1. CF2 adsorbed on chlorinated rutile TiO2(110), with 2.6 terminal Cl and 2.6 bridging Cl per nm², coverage 0.87 per nm², intact: r2SCAN+rVV10 (remark: the gap nearly closes, so it's sensitive to the cell and method; a bond of the surface opens) deformation energy of the surface 4.96 eV, deformation energy of the adsorbate 0.11 eV, interaction energy of the deformed adsorbate and surface -6.60 eV, nonlocal dispersion term of the adsorption energy -0.18 eV, zero-point energy change on adsorption 0.16 eV, highest harmonic wavenumber of the adsorbate 1774 cm-1